When CuGaI₄ (I4̄) is calculated with r²SCAN+rVV10, the upper limit of the phonon spectrum is 226 1/cm, the frequency of the highest longitudinal optical (LO) mode at the Γ point is 226 1/cm, the mean phonon frequency is 102 1/cm, the Debye temperature from the first moment of the phonon density of states is 196 K, the width of the largest phonon bandgap is 62 1/cm and the zero-point energy is 19.0 meV per atom. When tetragonal tungsten bronze Ba₃Nb₅O₁₅ is calculated with r²SCAN (remark: has imaginary modes; may be too low, without LO-TO splitting), the upper limit of the phonon spectrum is 864 1/cm. We ran r²SCAN on GaInS₅Sr₂ (Cmc2₁) and found that its upper limit of the phonon spectrum is 401 1/cm, its frequency of the highest longitudinal optical (LO) mode at the Γ point is 401 1/cm, its mean phonon frequency is 182 1/cm, its Debye temperature from the first moment of the phonon density of states is 350 K, its width of the largest phonon bandgap is 28 1/cm and its zero-point energy is 33.9 meV per atom. When CsMo₂O₈Pr (Pccm) is calculated with r²SCAN, the upper limit of the phonon spectrum is 970 1/cm. We ran r²SCAN on hexagonal potassium lithium sulfate and found that its upper limit of the phonon spectrum is 1202 1/cm, its frequency of the highest longitudinal optical (LO) mode at the Γ point is 1202 1/cm, its mean phonon frequency is 456 1/cm, its Debye temperature from the first moment of the phonon density of states is 875 K, its width of the largest phonon bandgap is 359 1/cm and its zero-point energy is 84.8 meV per atom. We ran r²SCAN on GeNi₃S₂Se₂ (C2) (remark: may be too low, without LO-TO splitting) and found that its upper limit of the phonon spectrum is 354 1/cm. When BiSe₂ (bismuth diselenide) (C2/m) is calculated with r²SCAN+rVV10, the upper limit of the phonon spectrum is 264 1/cm, the mean phonon frequency is 111 1/cm, the Debye temperature from the first moment of the phonon density of states is 214 K, the width of the largest phonon bandgap is 55 1/cm, the zero-point energy is 20.7 meV per atom and the specific heat c_v at 298 K is 0.198 J/(g K). When H-phase AlCTi₂ is calculated with r²SCAN, the upper limit of the phonon spectrum is 687 1/cm, the mean phonon frequency is 352 1/cm, the Debye temperature from the first moment of the phonon density of states is 676 K, the width of the largest phonon bandgap is 167 1/cm, the zero-point energy is 65.6 meV per atom and the specific heat c_v at 298 K is 0.575 J/(g K). When it is measured, the Debye temperature is 741 K (211 MAX phase, from elastic constants). We ran r²SCAN+rVV10 on ZrBr₃ (zirconium tribromide) (P6₃/mcm) (remark: has imaginary modes; may be too low, without LO-TO splitting) and found that its upper limit of the phonon spectrum is 263 1/cm. When Zn(H₂PO₂)₂ (zinc hypophosphite) (Pmma) is calculated with r²SCAN+rVV10, the upper limit of the phonon spectrum is 2459 1/cm, the frequency of the highest longitudinal optical (LO) mode at the Γ point is 2459 1/cm, the mean phonon frequency is 779 1/cm, the Debye temperature from the first moment of the phonon density of states is 1494 K, the width of the largest phonon bandgap is 1217 1/cm and the zero-point energy is 144.8 meV per atom. We ran r²SCAN on C₄CsKN₄Ni (C2/c) and found that its upper limit of the phonon spectrum is 2194 1/cm, its mean phonon frequency is 474 1/cm, its Debye temperature from the first moment of the phonon density of states is 909 K, its width of the largest phonon bandgap is 1585 1/cm, its zero-point energy is 88.2 meV per atom and its specific heat c_v at 298 K is 0.620 J/(g K). When SSe₅Sr₆ (C2/m) is calculated with r²SCAN+rVV10, the upper limit of the phonon spectrum is 232 1/cm, the frequency of the highest longitudinal optical (LO) mode at the Γ point is 232 1/cm, the mean phonon frequency is 127 1/cm, the Debye temperature from the first moment of the phonon density of states is 243 K, the width of the largest phonon bandgap is 0 1/cm and the zero-point energy is 23.6 meV per atom. When Fe₉O₁₀ (P1̄) is calculated with r²SCAN+U, the upper limit of the phonon spectrum is 573 1/cm, the frequency of the highest longitudinal optical (LO) mode at the Γ point is 558 1/cm, the mean phonon frequency is 302 1/cm, the Debye temperature from the first moment of the phonon density of states is 579 K, the width of the largest phonon bandgap is 0 1/cm and the zero-point energy is 56.2 meV per atom. When ZrGeSb (P4/nmm) is calculated with r²SCAN, the upper limit of the phonon spectrum is 218 1/cm, the mean phonon frequency is 150 1/cm, the Debye temperature from the first moment of the phonon density of states is 288 K, the width of the largest phonon bandgap is 0 1/cm, the zero-point energy is 27.9 meV per atom and the specific heat c_v at 298 K is 0.250 J/(g K). We ran r²SCAN+rVV10 on CaP₄Sr₂ (Fdd2) and found that its upper limit of the phonon spectrum is 412 1/cm, its frequency of the highest longitudinal optical (LO) mode at the Γ point is 411 1/cm, its mean phonon frequency is 195 1/cm, its Debye temperature from the first moment of the phonon density of states is 374 K, its width of the largest phonon bandgap is 72 1/cm and its zero-point energy is 36.3 meV per atom. We ran r²SCAN+rVV10 on BaLiSb (P6₃/mmc) and found that its upper limit of the phonon spectrum is 348 1/cm, its frequency of the highest longitudinal optical (LO) mode at the Γ point is 348 1/cm, its mean phonon frequency is 153 1/cm, its Debye temperature from the first moment of the phonon density of states is 293 K, its width of the largest phonon bandgap is 93 1/cm and its zero-point energy is 28.4 meV per atom.